Calculated properties

a mean-field microkinetic model on rev-vdW-DF2 (worse than guessing on published processes) run on thermal atomic layer deposition of Rh on Rh(111) from RhH(CO)₄ and CH₃CH₂OH, with RhH(CO)₄ dosed first, doses: 10 Pa for 2 s then 100 Pa for 10 s, with 5 s purges (remark: this model missed its lab check; the model has no sink for the precursor's carbon, so any that stays limits growth; unlimited, CVD-like growth from an endless supply of gas, with solid C favoured) finished: net Rh atom uptake per ALD cycle at 100 °C = 8.0 atoms/nm², net Rh atom uptake per ALD cycle at 200 °C = 5200 atoms/nm², net Rh atom uptake per ALD cycle at 300 °C = 150000 atoms/nm², net Rh atom uptake per ALD cycle at 400 °C = 140000 atoms/nm²